First-principles data

Compound	Symmetry	System	Method	Remark	ω_max(Γ) [1/cm]
triclinic C16H10ZnN4O2	P-1, no. 2	at 1 GPa	r²SCAN+D3(BJ)	without LO-TO splitting	3218
HfNbCoSi2	I-4m2	-	LDA	without LO-TO splitting	524
orthorhombic ZnPb3Se2Te2	Cmmm, no. 65	-	GFN1-xTB (tight binding)	without LO-TO splitting	179
tetragonal MoNi8	I4/mmm, no. 139	-	EAM (force field)	without LO-TO splitting	281
hexagonal YCu3B2	P6/mmm, no. 191	-	vdW-DF2	without LO-TO splitting	376
CaTl2Bi2	Cmcm	-	PET-MAD-S 1.6 (machine-learned potential)	doubtful: it relaxed to a cell whose proportions differ from the given one's by over 8%; without LO-TO splitting	145
rhombohedral Hf5C4S	R-3m, no. 166	-	SevenNet-0 (machine-learned potential)	without LO-TO splitting	641
monoclinic Bi3SbSe3	P2_1/m, no. 11	-	PET-OMAD-S (machine-learned potential)	without LO-TO splitting	170
rhombohedral Pb4SnSe3Te2	R3m, no. 160	-	PET-OMat-S (machine-learned potential)	without LO-TO splitting	144
hexagonal BaHOI	P6_3mc, no. 186	-	SevenNet-0 (machine-learned potential)	without LO-TO splitting	3653
Ba2Au6AlTl5	Pm	-	PET-MAD-S 1.6 (machine-learned potential)	without LO-TO splitting	244
FePt8	I4/mmm	-	EAM (force field)	without LO-TO splitting	192